[r²SCAN] ZrCrMn (No. 74): site moments (Zr) = 0.07 μB, site moments (Cr) = 2.77 μB, site moments (Mn) = -3.11 μB
[r2SCAN+rVV10] Ni₃PtTe₈ (No. 12): elastic constant (C44) = 49.0 GPa, elastic constant (C55) = 20.7 GPa, elastic constant (C66) = 20.0 GPa, elastic constant (C15) = -0.7 GPa, elastic constant (C25) = 12.1 GPa, elastic constant (C35) = -11.8 GPa
[r²SCAN] Ti₆IrGa₃ (No. 11): electrons per atom (filled shells, Ti 3d) = 2.9, band centre from the Fermi level (filled shells, Ti 3d) = -1.67 eV, electrons per atom (filled shells, Ir 5d) = 7.9, band centre from the Fermi level (filled shells, Ir 5d) = -3.83 eV, electrons per atom (filled shells, Ga 4s) = 1.2, band centre from the Fermi level (filled shells, Ga 4s) = -7.04 eV
[r²SCAN] TbPtSn (No. 189): plasma frequency = 2.88 eV, rms Fermi velocity = 4.91 ×10⁵ m/s, resistivity times mean free path = 29.9 ×10⁻¹⁶ Ω m², lowest plasma frequency = 2.26 eV, highest plasma frequency = 3.84 eV, resistivity times mean free path along best axis = 16.7 ×10⁻¹⁶ Ω m²
[r²SCAN] Mg₇Pt₂Au₂ (No. 44): reflectance (450 nm) = 66 %, reflectance (550 nm) = 66 %, reflectance (633 nm) = 73 %, reflectance (650 nm) = 74 %
[HSE] SrAg2CoF8 (P1): calculated least direct gap = 2.17 eV
[r²SCAN] Ca2PbPtO6 (P21/c): formation energy = -1.85 eV/atom
[r²SCAN] Ti₄Pd (No. 139): log moment slope with log volume = 2.38, hydrostatic bulk modulus = 126 GPa
[r²SCAN] BaMnFeAs₂ (No. 119): largest spin moment within a sphere = 3.65 μB
[r2SCAN+U] KPaVO₄ (No. 74): electron mass (along b) = 5.0 m_e, electron mass (along c) = 41 m_e, electron mass (along a) = 48 m_e
[r²SCAN] V₁₄MoAl (No. 123): bulk modulus = 145 GPa
[r²SCAN] V₅Ni (No. 65): largest spin moment within a sphere = 0.61 μB
[r2SCAN+U] Ac2ZnCoO6 (R-3): volume = 12.1 Å³/atom
[r2SCAN+U] Li₅UO₅ (No. 12): energy above hull = 12 meV/atom, density = 4.76 g/cm³
[r2SCAN+U+rVV10 shifted to the HSE06 gap] Fe₂(C₂O₄)(HPO₄)₂·2H₂O (No. 2): refractive index at long wavelengths = 1.69, electronic permittivity = 2.84, refractive index at 589 nm = 1.72, birefringence at long wavelengths = 0.170, birefringence at 589 nm = 0.190, Abbe number = 27
[r²SCAN] FeNi₂Rh₉ (No. 123): electrons per atom (filled shells, Fe 3d) = 6.4, band centre from the Fermi level (filled shells, Fe 3d) = -3.46 eV, electrons per atom (filled shells, Ni 3d) = 8.7, band centre from the Fermi level (filled shells, Ni 3d) = -2.18 eV, electrons per atom (filled shells, Rh 4d) = 8.2, band centre from the Fermi level (filled shells, Rh 4d) = -2.94 eV
[r²SCAN] Ta₇Mo (No. 65): elastic constant (C11) = 289 GPa, elastic constant (C12) = 167 GPa, elastic constant (C13) = 171 GPa, elastic constant (C22) = 297 GPa, elastic constant (C23) = 168 GPa, elastic constant (C33) = 293 GPa
[r²SCAN] Ca2La2Ru (P4/mmm): calculated band gap = 0.00 eV
[HSE] Li2ScNpSe4 (P2/m): calculated least direct gap = 1.08 eV
[r2SCAN+rVV10] BaHgSn₂Cl₈ (No. 2): mean Bader charge (Ba) = 1.64 e, mean Bader charge (Hg) = 0.91 e, mean Bader charge (Sn) = 1.34 e, mean Bader charge (Cl) = -0.65 e
[r²SCAN] Ti₁₁Co₄Ga₉ (No. 65): volume = 14.7 Å³/atom
[r²SCAN] RuRhCuSi (No. 216): mean Bader basin volume (Ru) = 15.0 Å³, mean Bader basin volume (Rh) = 14.9 Å³, mean Bader basin volume (Cu) = 9.5 Å³, mean Bader basin volume (Si) = 10.3 Å³
[r²SCAN] Ta₅Fe₆Al (No. 71): states at the Fermi level = 0.62 per eV per atom
[r²SCAN] NiPd₂Zn₅ (No. 139): states at the Fermi level per eV per atom of its element (Ni 3d) = 0.63, states at the Fermi level per eV per atom of its element (Pd 4d) = 0.24, states at the Fermi level per eV per atom of its element (Zn 3d) = 0.008
[r²SCAN] Sc2Au3Zn5 (Cmc21): electrons per atom (filled shells, Sc 3d) = 2.1, band centre from the Fermi level (filled shells, Sc 3d) = -2.03 eV, electrons per atom (filled shells, Au 5d) = 9.7, band centre from the Fermi level (filled shells, Au 5d) = -5.28 eV, electrons per atom (filled shells, Zn 3d) = 10, band centre from the Fermi level (filled shells, Zn 3d) = -7.58 eV
[r2SCAN+U+rVV10] TlFe2AuI8 (C2/m): energy above hull = 130 meV/atom, density = 5.36 g/cm³, formation energy with spin-orbit coupling = -0.205 eV/atom
[r²SCAN] ScRhIn₂ (No. 139): electrons per atom (filled shells, In 5p) = 2.1, band centre from the Fermi level (filled shells, In 5p) = -3.27 eV
[r²SCAN] LaMg9Rh3 (C2/m): width of hyperbolic range = 0.00 eV, mean interband ε2 from 800 to 2500 nm = 47
[r2SCAN+rVV10] BaMgS2 (Pmmn): calculated least direct gap = 2.63 eV
[r²SCAN] alpha-BiTaO₄: electron mass (along c) = 0.85 m_e, electron mass (along b) = 0.92 m_e, electron mass (along a) = 2.6 m_e
[r²SCAN] Sc₄ZrCu (No. 123): shear modulus = 35.4 GPa, Young's modulus = 90.2 GPa, Poisson ratio = 0.28, density = 4.18 g/cm³, hydrostatic bulk modulus = 66.9 GPa, universal anisotropy index = 0.53
[r2SCAN+rVV10] NiB₁₂H₁₂ (No. 15): mean Bader charge (Ni) = 1.01 e, mean Bader charge (B) = 0.50 e, mean Bader charge (H) = -0.58 e